| crystal | symmetry | functional | remark | formation energy referenced to the P21/c phases of K₂Cd₂O₃ and K₂Zn₂O₃ [meV atom⁻¹] |
|---|---|---|---|---|
| triclinic ordered K₂Zn₀.₅Cd₁.₅O₃ | P1 | PBE | doubtful: it includes the strain energy of another functional's geometry | 2.161 |